Calculated properties

## CuMnWS$_{4}$ (P$\bar{4}$2c, No. 112)
PBE, unrelaxed results
average altermagnetic spin splitting (PBE): 0.127 eV
PBE maximum altermagnetic splitting ΔE$_{max}$: 0.48 eV
largest on-site moment m$_{max}$ in GGA-PBE: 3.44 μ_B

## FeIrSbO$_{6}$ (P$\bar{4}$2$_{1}$m, No. 113)
PBE, unrelaxed results
average altermagnetic spin splitting (PBE): 0.091 eV
PBE maximum altermagnetic splitting ΔE$_{max}$: 0.39 eV
PBE current spin polarization along the optimal direction: 11 %
largest on-site moment m$_{max}$ in GGA-PBE: 3.55 μ_B

## tetragonal PdF$_{2}$
PBE, unrelaxed results
average altermagnetic spin splitting (PBE): 0.081 eV
PBE maximum altermagnetic splitting ΔE$_{max}$: 0.48 eV
largest on-site moment m$_{max}$ in GGA-PBE: 1.10 μ_B

## MnI$_{2}$ (Pnnm, No. 58)
PBE, unrelaxed results
average altermagnetic spin splitting (PBE): 0.057 eV
PBE maximum altermagnetic splitting ΔE$_{max}$: 0.28 eV
largest on-site moment m$_{max}$ in GGA-PBE: 4.40 μ_B

## PbReO$_{3}$ (Imma, No. 74)
PBE, unrelaxed results
average altermagnetic spin splitting (PBE): 0.050 eV
PBE maximum altermagnetic splitting ΔE$_{max}$: 0.25 eV
largest on-site moment m$_{max}$ in GGA-PBE: 1.00 μ_B

## hexagonal NiS
PBE, unrelaxed results
average altermagnetic spin splitting (PBE): 0.090 eV
PBE maximum altermagnetic splitting ΔE$_{max}$: 0.51 eV
PBE current spin polarization along the optimal direction: 0.0 %
largest on-site moment m$_{max}$ in GGA-PBE: 0.54 μ_B

## NiFeO(AsO$_{4}$) (C2/c, No. 15)
PBE, unrelaxed results
average altermagnetic spin splitting (PBE): 0.054 eV
PBE maximum altermagnetic splitting ΔE$_{max}$: 0.31 eV
largest on-site moment m$_{max}$ in GGA-PBE: 3.59 μ_B

## MnRuO4 (P21/c)
PBE, unrelaxed results
average altermagnetic spin splitting (PBE): 0.070 eV
PBE maximum altermagnetic splitting ΔE$_{max}$: 0.59 eV
PBE current spin polarization along the optimal direction: 34 %
largest on-site moment m$_{max}$ in GGA-PBE: 2.23 μ_B